compound & space group & system & method & result \\
\hline
ordered Ge0.25Si0.75 & R3m, #160 & +2% biaxial strain in the (0001) plane & DFT (PBE) & volume 21.9 Å³ per atom \\
MnFe4Pd11 & Cm, #8 & - & DFT (r2SCAN) & magnetic moment 1.28 μB per atom \\